Simulation summary

formula	symmetry	system	method	remark	result
Al4Co2NiRu	C2	Cu_Ni, 1-in-4 replacement	DFT (r2SCAN)	doubtful: the cells may be in different spin or electronic states, so their differences needn't come from the stated change	electron spin polarization in an energy window around EF 18.17 %; total spin moment per cell 3.274 μB; largest on-site spin moment 0.821 μB
Cu2GaMn	Fm-3m	(110) face, 6.2 Å thick film	hybrid DFT (HSE06)	doubtful	electron spin polarization in an energy window around EF 1.21 %
MgO4V2	I4_1/amd	Fe_V, 1-in-8 replacement	DFT (r2SCAN)	doubtful	electron spin polarization in an energy window around EF -20.96 %
RuSiU	Pnma	Lu_U, 1-in-8 replacement	hybrid DFT (HSE06)	-	electron spin polarization in an energy window around EF 2.31 %; total spin moment per cell 13.05 μB; largest on-site spin moment 1.858 μB
Co4GaV3	Fmmm	-	DFT (r2SCAN)	-	electron spin polarization in an energy window around EF 87.46 %; largest on-site spin moment 1.307 μB
SiTbTi	P4/nmm	(100) face, 4.0 Å thick film	DFT (PBEsol)	-	electron spin polarization in an energy window around EF -65.01 %; largest on-site spin moment 5.845 μB
Al8ScV4	I4/mmm	Sc_V^×, periodic cell with 26 atoms	DFT (r2SCAN)	doubtful	electron spin polarization in an energy window around EF -6.92 %; total spin moment per cell 2.707 μB; largest on-site spin moment 1.749 μB
HfTiVSe6	-	neutral Se vacancy (next to 2 Ti and 1 V) in a sheet, 27-atom cell	hybrid DFT (HSE06)	-	electron spin polarization in an energy window around EF 68.54 %; total spin moment per cell 5 μB; largest on-site spin moment 1.807 μB
Cd2EuSb2	P-3m1	(10-11) face, 10.7 Å thick film	DFT (PBEsol)	-	electron spin polarization in an energy window around EF 95.34 %; largest on-site spin moment 6.880 μB
VPt2S4Te2	C2/m	sheet, 2 layers	HISS	doubtful	electron spin polarization in an energy window around EF 14.04 %
MgSn2	R32	Mn substituting for Mg, 1 in 8	DFT (PBEsol)	-	electron spin polarization in an energy window around EF -3.64 %; total spin moment per cell 3.494 μB; largest on-site spin moment 3.680 μB
Al4Ir2RhTi	R-3m	(11-20) face, 4.3 Å thick film	HISS	not the ground state	electron spin polarization in an energy window around EF -10.50 %; largest on-site spin moment 0.814 μB
Co2NiCu	P3m1	(11-20) surface, 3.7 Å film	hybrid DFT (HSE06)	doubtful	electron spin polarization in an energy window around EF 5.02 %
AlFe2Ge	Pm-3m	Pb_Ge (site 1 of 2), 1-in-8 replacement	DFT (r2SCAN)	doubtful	electron spin polarization in an energy window around EF -19.71 %; total spin moment per cell 2.36 μB; largest on-site spin moment 1.217 μB
Cr6Ge6Ho	P6/mmm	Si_Ge (site 2 of 3), 5.56% Si substitution	DFT (PBEsol)	-	electron spin polarization in an energy window around EF -25.10 %; total spin moment per cell 11.56 μB; largest on-site spin moment 3.677 μB
Cu3O6Ru	R-3	Ir_Ru (site 1 of 2), 1-in-4 replacement	DFT (r2SCAN)	doubtful: the cells may be in different spin or electronic states, so their differences needn't come from the stated change	electron spin polarization in an energy window around EF 43.99 %; total spin moment per cell 5.001 μB; largest on-site spin moment 1.264 μB
FeIn7Pt4	Fd-3m	dopants far apart	DFT (r2SCAN)	doubtful	electron spin polarization in an energy window around EF -21.54 %
bunsenite (nickel oxide)	-	-	DFT (r2SCAN)	not the ground state; doubtful	electron spin polarization in an energy window around EF 41.96 %
CdEuSn	P6_3mc	(10-10) face, 12.7 Å thick film	DFT (PBEsol)	-	electron spin polarization in an energy window around EF 85.66 %; largest on-site spin moment 6.916 μB
Au3V	Pm-3m	-	DFT (r2SCAN)	-	electron spin polarization in an energy window around EF 55.69 %; largest on-site spin moment 2.860 μB
FePdRh	P4/nmm	(110) face, 3.8 Å thick film	hybrid DFT (HSE06)	-	electron spin polarization in an energy window around EF -26.29 %; largest on-site spin moment 3.667 μB
Au4Ni5	I4/mmm	-	DFT (r2SCAN)	-	electron spin polarization in an energy window around EF -68.26 %; largest on-site spin moment 0.627 μB
Al2Fe3Ga	P4/mmm	Mn_Fe (14-fold site), 1-in-12 replacement	DFT (r2SCAN)	doubtful: the average over energy may be far from the value at the Fermi level itself, and can even change the other way	electron spin polarization in an energy window around EF -37.66 %
Ge2NpPd2	I4/mmm	(100) face, 8.2 Å thick film	DFT (PBEsol)	-	electron spin polarization in an energy window around EF 66.22 %
CrF6Rb2	Fm-3m	-	DFT (r2SCAN)	-	electron spin polarization in an energy window around EF 100 %
CN2VZr2	P3m1	v_C^×, periodic cell with 24 atoms	OFR2	-	electron spin polarization in an energy window around EF -7.66 %; total spin moment per cell 0.217 μB; largest on-site spin moment 1.279 μB
MnGaSn	-	(001) film, about 12 Å thick, with Zn for the outermost Sn	hybrid DFT (HSE06)	doubtful	electron spin polarization in an energy window around EF -2.91 %
CoPtCu2	P4mm	(110) surface, 3.8 Å film	DFT (PBEsol)	doubtful	electron spin polarization in an energy window around EF -53.40 %
KLi2NiO2	I4/mmm	-	DFT (PBEsol)	-	electron spin polarization in an energy window around EF -96.11 %; largest on-site spin moment 0.732 μB
BaFeO4Sr	Cmcm	-	hybrid DFT (HSE06)	doubtful	electron spin polarization in an energy window around EF 99.90 %
UPdSb2	P4/nmm	neutral Pd vacancy, 32-atom cell	DFT (r2SCAN)	-	electron spin polarization in an energy window around EF 1.38 %; total spin moment per cell 0.395 μB; largest on-site spin moment 2.290 μB
Cl6RbW	R-3m	Mn_W, 1-in-4 replacement	DFT (r2SCAN)	-	electron spin polarization in an energy window around EF 83.84 %; total spin moment per cell 5 μB; largest on-site spin moment 3.009 μB